SrBi2O6 (space group P-31m)
functional: G0W0@r²SCAN
least direct gap by G0W0 from r2SCAN: 3.33 eV
excess of the least direct gap over the band gap by G0W0 from r2SCAN: 0.22 eV

(112)-oriented ThHg2Sn surface (space group I4/mmm)
functional: r2SCAN
work function: 3.68 eV

SrZnSnSe4 (space group Ama2), (100) surface
functional: r²SCAN+rVV10
surface energy: 0.53 J/m²

CuAl2AsSe2 (space group I-4m2)
functional: r2SCAN
net magnetic moment: 0.00 μB per atom

CaAl2O4 (space group P2_1/m)
functional: r²SCAN, of the electrons alone, at long wavelengths
refractive index: 1.756
birefringence: 0.020
lab value: CaAl2O4 (P21/c): refractive index = 1.643 (at 589 nm), size of the birefringence = 0.02 (single crystal, at 589 nm)

(0001)-oriented LiCdSb surface (space group P6_3mc)
functional: r2SCAN
remark: may be polar
surface energy: 0.47 J/m²

Sc3Au5 (space group P4/mmm), (001) surface
functional: r2SCAN
surface energy: 1.51 J/m²

Cs3NbCl8 (space group P6_3mc)
functional: AMSET (on r²SCAN's bands)
mobility of electrons in the cell: 0.1 cm²/(V s)
mobility of holes in the cell: 0.3 cm²/(V s)

Fe2ReAl (space group Fm-3m), (111) surface
functional: r2SCAN
surface energy: 2.47 J/m²

NaSbTeO6 (space group P-31c)
functional: HSE06
calculated least direct gap: 4.63 eV

AlTi4Se4S4 (space group F-43m)
functional: HSE06
calculated band gap: 1.09 eV

LiAlSe2 (space group Pna2_1)
functional: AFQMC on cohesion (with the RPA's size correction)
cohesive energy by AFQMC: 3.92 eV per atom
share of the cohesive energy that comes from correlation: 32 %